Calculated properties

bare tetragonal SrTiO3(001), TiO2-ended, recoil ejection of Sr from the surface, kick along the outward normal to the Sr atom, which has 12 Sr-O bonds to the surface and lies 1.85 Å below the highest atom, 1.21 nm² cell at 0 K, one trajectory after a recoil of 21.69 eV | r2SCAN molecular dynamics | strontium height increase Δh at 7.85 fs: 0.54 angstrom | strontium height increase Δh at 16.09 fs: 1.08 angstrom | strontium height increase Δh at 23.66 fs: 1.52 angstrom | strontium height increase Δh at 33.55 fs: 2.06 angstrom | strontium height increase Δh at 41.9 fs: 2.51 angstrom | strontium height increase Δh at 51.72 fs: 3.05 angstrom